DFT results

1. MgY2S3 (space group P-3m1, No. 164): DFT (PBEsol) bulk modulus B0 90 GPa
2. Co9AgCu2 (space group P-1, No. 2): HSE06 hybrid DFT volume 13 A^3/atom
3. Y2Au6Al (space group C2/m, No. 12): MACE-MPA-0 (machine-learned potential) E_f -0.7 eV per atom
4. Be2Zn2STe3 (space group Pmm2, No. 25), P = 1.5 GPa: r2SCAN meta-GGA electron effective mass 0.37 mₑ
5. Pb3Mg2S5 (space group I4/mmm, No. 139): MACE-MPA-0 (machine-learned potential) frequency of the lowest Γ-point optical mode (negative values denote imaginary frequencies) -140.1 1/cm
6. Y3Pd3Zn2Cd (space group Amm2, No. 38): DFT (PBEsol) volume 20 A^3/atom
7. Mg6S5Se (space group R3m): r2SCAN meta-GGA E_f -1.6 eV per atom
8. δ-TaN (space group Fm-3m, No. 225): r2SCAN meta-GGA C44 53.18 GPa, Poisson's ratio νH in the Hill approximation 0.352, longitudinal sound speed in the polycrystalline material 5.777 km/s, transverse sound velocity vt of the polycrystalline aggregate 2.763 km/s, θD from elastic constants 420.9 K